First-principles data

When a neutral V_Bi center in Bi2Au2Ba (space group No. 11) is calculated with DFT (r2SCAN), the vacancy-induced change in total magnetic moment is 0.00 μB.
When Ho4BiS2 (space group Cmcm) is calculated with DFT (r2SCAN), the modulus of elasticity in shear is 40 GPa and the elastic modulus (E) is 104 GPa.
We ran r2SCAN+rVV10 on W2N3 (space group No. 8) and found that its calculated band-gap energy is 0.00 eV.
When CaCrF5 (space group C2/c) is calculated with r2SCAN+U, the modulus of elasticity in shear is 36 GPa and the elastic modulus (E) is 93 GPa.
We ran DFT (r2SCAN) on HfNb2C3 (space group C2/m) and found that its bulk elastic modulus is 291 GPa.
When Co12Zr2P7 (space group No. 174) is calculated with DFT (r2SCAN), the volume per atom is 11.4 Å³ per atom.
We ran DFT-PBEsol on InV2C (space group No. 194) and found that its ρ_calc is 7.32 g/cc, its signed distance to the hull of all other phases (positive above) is -25 meV/atom and its density of states at the Fermi level is 0.60 per eV per atom.
We ran DFT (r2SCAN) on CdCu2SiSeS3 (space group No. 31) (elements: metals) and found that its E_form of the lowest-energy stoichiometric antisite pair is 0.44 eV.
We ran r2SCAN+rVV10 on LiGe3SbTe5 (space group No. 160) and found that its calculated band-gap energy is 0.81 eV.
When a Mn_In center in InS (space group No. 58) is calculated with r2SCAN, against HSE06's band edges, the position of the defect's donor level below E_CBM is 1.83 eV, the acceptor CTL w.r.t. VBM is 0.83 eV and the min(E_T − E_V, E_C − E_T) for the deepest defect level is 0.83 eV.
When Al5Co6Nb (space group No. 65) is calculated with DFT (r2SCAN), the modulus of elasticity in shear is 114 GPa and the elastic modulus (E) is 281 GPa.
When Er2TeSe2 (space group No. 71) is calculated with r2SCAN+rVV10 (remark: 4f moments left out), the net magnetic moment μ is 0.00 μ_B/atom.
We ran hybrid DFT (HSE06) on CuV5O12 (space group C2/m) and found that its calculated band-gap energy is 1.09 eV.
We ran DFT (r2SCAN) on the (001) facet of Ga2Mg3Ge3 (space group No. 62) (another cut) and found that its surface energy σ is 0.69 J m-2.
We ran r2SCAN+rVV10 on Sr2HfS4 (space group Pbam) and found that its formation energy per atom is -2.20 eV/atom.
When HgMgLi4 (space group No. 11) is calculated with DFT (r2SCAN), the volume per atom is 18.2 Å³ per atom.